[PBEsol] ordered CuIn0.5Ga0.5O2 (P-3m1, #164), Sn_Ga, 1 in 4: ΔE_sub = 1.26 eV
[PBE] Al5GaSe6, two-dimensional (2D) nanosheet: mean nearest-neighbour distance = 2.469 angstrom, vertical distance between the top and bottom atoms = 4.907 angstrom, unit-cell parameter a = 6.551 angstrom, mean separation ⟨d⟩ between gallium and its 4 closest neighbors = 2.523 angstrom, mean separation ⟨d⟩ between aluminum and its 4 closest neighbors = 2.496 angstrom
[PBE] Mg3CdS4 (Pm-3m), neutral S vacancy (next to 6 Mg), 32-atom cell: average outward displacement of the defect's nearest neighbors = -0.004 angstrom, maximum host-atom displacement Δr_max = 0.019 angstrom
[LDA] ScAl3C3 (P6_3/mmc, #194), Sn_Al (4-fold site), 1 in 24 (remark: doubtful: it includes the strain energy of another functional's geometry): ΔE_sub = 2.25 eV
[vdW-DF] TiSnS4 (P2/m, #10), two-dimensional (2D) nanosheet, 1 layer: conduction band minimum below the vacuum level = 6.47 eV
[PBEsol] ScBiSb2Te6, neutral Va_Te (site 2 of 6) in a sheet, 20-atom cell: calculated widest band gap in the vicinity of the Fermi level = 0.400 eV, calculated highest occupied to lowest unoccupied eigenvalue gap = 0.400 eV
[GFN1-xTB (tight binding)] Mo3S4Se2, neutral Va_S (site 2 of 4) in a sheet, 27-atom cell: calculated widest band gap in the vicinity of the Fermi level = 0.899 eV, calculated highest occupied to lowest unoccupied eigenvalue gap = 0.899 eV
[LDA] Co3NiB2 (Cmmm, #65): density of states within about 0.4 eV of the Fermi energy = 1.060 states/eV per atom, spin polarization P close to the Fermi level = -34.72 %, largest local magnetic moment (spin contribution) = 0.776 μB
[HSE03] ordered W0.5Mo0.5SeTe (P-6m2, #187), neutral Va_Se, 24-atom cell: calculated highest occupied to lowest unoccupied eigenvalue gap = 0.046 eV
[PBE+U] CdZn3SO3 (Pm, #6) (remark: doubtful: it includes the strain energy of another functional's geometry): energy relative to the composition-weighted average of CdZn3O4 and CdZn3S4 in their Amm2 forms = 38.44 meV atom⁻¹
[MS2] (11-20) Ga3P2As surface (P3m1, #156), 7.7 Å film: conduction band minimum below the vacuum level = 4.16 eV
[PBE] (110) LiCuH2 surface (I-42d, #122), 6.0 Å film: ionization energy = 4.26 eV
[rev-vdW-DF2] (100) YRu2Si2 surface (I4/mmm, #139), 4.1 Å film (remark: doubtful: it includes the strain energy of another functional's geometry): E_surf = 2.41 J m-2
[PBEsol] (11-20) ordered ZnSe0.5S0.5 surface (P3m1, #156), 3.9 Å film: calculated Eg^dir = 2.945 eV
[PBE] (010) InGaAlAs3 surface (Imm2, #44), 6.2 Å film: ionization energy = 5.00 eV
[PBE] (001) BaPtGe surface (P2_13, #198), 6.8 Å film: mean nearest-neighbour distance = 2.650 angstrom, slab thickness between the outermost nuclei = 5.303 angstrom, separation of the closest pair of atoms = 2.405 angstrom
[MACE-MPA-0 (machine-learned potential)] V3RuCo2Si3 (Imm2, #44) (remark: without LO-TO splitting): highest phonon wavenumber at q = 0 (without LO–TO splitting) = 320 cm-1
[PBEsol] ordered Sn0.75Si0.25O2 (Cmmm, #65): calculated widest band gap in the vicinity of the Fermi level = 1.195 eV, calculated highest occupied to lowest unoccupied eigenvalue gap = 1.195 eV
[r2SCAN] romarchite (SnO), under +0.5% of biaxial strain in the (001) plane: density of states within about 0.4 eV of the Fermi energy = 0.027 states/eV per atom
[HSE06] HfSiO4 (F-43m): calculated widest band gap in the vicinity of the Fermi level = 6.284 eV, calculated highest occupied to lowest unoccupied eigenvalue gap = 6.284 eV; vs lab value: HfSiO4 (amorphous): band gap 6.0 eV
[PBEsol] D019 Fe3Ge (P63/mmc), (0001) surface, 8.3 Å film: E_surf = 1.88 J m-2
[PBEsol] (110) ordered YSc0.5In0.5N2 surface (P4mm, #99), 9.5 Å film: E_surf = 0.98 J m-2
[PBE] (110) CrFeNiCu surface (P4mm, #99), 3.4 Å film: density of states within about 0.2 eV of the Fermi energy = 1.103 states/eV per atom, spin polarization P close to the Fermi level = -47.40 %, largest local magnetic moment (spin contribution) = 2.798 μB
[PBE] MnNbO4 (Cmmm, #65) (remark: not the ground state): unit-cell parameter a = 6.550 angstrom, unit cell dimension b = 7.139 angstrom, lattice parameter c = 2.987 angstrom